First-principles data

| formula | space group | system | method | remark | electron effective mass m* [m₀] | experimental value |
|---|---|---|---|---|---|---|
| zinc-blende Si0.5Ge0.5 | - | +1% biaxial strain in the (001) plane | GLLB-SC | - | 0.28 | - |
| CsRbH2 | P4/mmm | - | DFT-LDA | - | 0.44 | - |
| B1 Ga1 P1 Sb1 | P3m1, #156 | - | LAK | - | 0.38 | - |
| HfSiC2 | P3m1 | -2.4% uniaxial strain along [1-100] | DFT (PBE) | - | 0.39 | - |
| Ga1 P1 | - | at 8 GPa | MS2 | - | 0.32 | Ga1 P1 (zincblende, F-43m) at ambient pressure: electron mass = 0.35 m_e (X minimum) |
| Ga2AlN3 | I-4m2 | on the lattice of In2AlN3 | DFT-LDA | - | 0.12 | - |
| Sc2AlN3 | I4/mmm | +1.5% uniaxial strain along [001] | TASK | - | 0.28 | - |
| Al1 B1 P2 | P3m1, #156 | +0.5% biaxial strain in the (11-20) plane | DFT (PBEsol) | doubtful: the gap is so narrow that the bands may be inverted | 0.28 | - |